Computed values

We ran r2SCAN+U on cubic VMgTl2F6 (Fm-3m) and found that its conduction-band effective mass is 0.44 m_e. When orthorhombic ZnPt2Mg3 (Pnma) is calculated with r²SCAN, the 5d orbital population per Pt atom (occupied states) is 9.5, the mean energy of the filled platinum 5d states measured from the Fermi level is -3.34 eV, the 3d orbital population per Zn atom (occupied states) is 10 and the mean energy of the filled zinc 3d states measured from the Fermi level is -7.45 eV. When orthorhombic CoTiZr (Imma) is calculated with r²SCAN, the cell volume per atom is 16.1 Å3/atom. We ran r2SCAN+U+rVV10 on rhombohedral MnHgNa2Br6 (R3) and found that its ab-plane hole mass is 1.3 m_e and its c-axis hole effective mass is 0.98 m_e. We ran r2SCAN+rVV10 on tetragonal ZnLa5Te4 (I4/m) and found that its plasma frequency is 2.07 eV, its Fermi velocity vF (rms) is 3.39 ×10⁵ m/s, its ρ0 × λ is 43.0 ×10⁻¹⁶ Ω m², its ħω_p,min is 1.96 eV, its Drude plasma energy (maximum over directions) is 2.13 eV and its ρλ product along the best axis is 40.4 ×10⁻¹⁶ Ω m². When monoclinic RuInF6 (C2/m) is calculated with r2SCAN+rVV10, the nearest-neighbour bond length d(Ru–F) is 1.97 Å and the nearest-neighbour bond length d(In–F) is 2.07 Å. When Mn3RhAl4 (P2/m) is calculated with r²SCAN, the DOS at EF is 0.49 per eV per atom. When hexagonal AlAuSc (P-62m) is calculated with r²SCAN, the cell volume per atom is 18.4 Å3/atom.